Computed values

r²SCAN+rVV10 predicts that the (010) surface of Mg2S3TeZn2 [Cm, No. 8] (film thickness 10.0 Å) has an electron affinity of 3.11 eV.

DD-r²SCANH gives Br4HgIn2Pb [C2/m, No. 12] a calculated electronic band gap of 2.01 eV.

PBEsol gives the (100) surface of Ca2CuFeO3S [P4/nmm, No. 129] (film thickness 5.6 Å) a mean nearest-neighbour distance of 2.064 Å, a film thickness measured between the outermost atomic centers of 4.353 Å and a separation of the closest pair of atoms of 1.837 Å.

LDA gives Pb substituting for Al (site 1 of 3) in Mg5Al9 [R-3m] (1 in 36) (remark: doubtful: it includes the strain energy of another functional's geometry) an energy of substitution of 0.31 eV.

PBEsol predicts that the point defect V_C^{0} (next to 6 Ta) in C5Ta2W3 [P-6m2, No. 187] (40-atom simulation cell, with respect to the elemental phases) has a defect formation enthalpy ΔH_f of 1.02 eV.

LDA gives AuNi2Sb2Sn2 [R-3m, No. 166] a DOS near E_F (about ±0.2 eV) of 0.495 states/eV per atom.

PET-OMAD-S (machine-learned potential) gives Hg2S6SeTeZn6 [Imm2, No. 44] an E_f of -0.58 eV/atom.

r²SCAN+D3(BJ) gives SrMg2Cu2Sn2 [R-3m] a DOS near E_F (about ±0.4 eV) of 0.224 states/eV per atom.

MS-PBEl gives the (10-10) surface of TiRhP [P-62m] (5.4 Å film) (remark: doubtful: it includes the strain energy of another functional's geometry) a surface formation energy of 2.32 J/m2.

LDA gives the point defect Cs_Ba (7-fold site) in Ba3O6V [Cmc21, No. 36] (doped with 8.33% cesium) (remark: doubtful) a maximum spin magnetic moment on a single atom of 0.598 μB.

LDA+SOC predicts that the point defect Be_Pd (next to 2 Pd and 8 Ti) in Pd5Ti3 [P4/mmm, No. 123] (doped with 20% beryllium) has a DOS near E_F (about ±0.4 eV) of 0.566 states/eV per atom.

vdW-DF2 gives the (100) surface of SrAg2GeSi [I4mm] (8.7 Å film) a work function of 4.13 eV.